Calculated properties

Within DD-PBE0 on HSE06 geometries, interstitial Re in diamond cubic Si [Fd-3m] (charge 0, spin 1/2, about D2 symmetry, nucleus: Re with 10 Si at 2.45 to 2.73 Å, part of the defect and with the most spin) (remark: sensitive to the k-mesh) is found to have a site spin magnetisation (Voronoi-cell integration) of 0.251 electrons.
A C–vacancy defect pair (C<sub>Si</sub>–V<sub>Si</sub>) in 4H-carborundum (4H polytype, charge -2, spin 1, on the hexagonal site of Si and the quasi-cubic site of Si, about C1 symmetry, nucleus: Si with 4 C at 1.82 to 1.91 Å, 3.78 Å from the atom with the most spin) was studied in r²SCAN on HSE06 geometries, where its site spin magnetisation (Voronoi-cell integration) equals 0.003 electrons.